- MgO (Fm-3m, #225), +3% [111] uniaxial strain, lateral dimensions fixed: r2SCAN me* 0.35 m₀
- NaAsF4 (R-3m, #166): r2SCAN+D3(BJ) (remark: doubtful) me* 1.82 m₀
- Pb2ZrSnO6 (R3m, #160), (0001) biaxial strain, ε = +1.6%: PBE me* 0.35 m₀
- La2ScAlO6 (P4/mmm, #123): LDA me* 0.56 m₀
- ordered CsPbCl1.5I1.5 (Pmmm, #47): PBE me* 0.19 m₀
- ordered MgSi0.5Ge0.5O3 (R3, #146): RPBE me* 0.40 m₀
- ordered Ga0.75Al0.25N (Pm, #6), (001) biaxial strain, ε = -1.5%: PBE+D3(BJ) me* 0.21 m₀
- BiInSb4Te9, sheet, +0.8% biaxial strain in its plane: PBE me* 0.56 m₀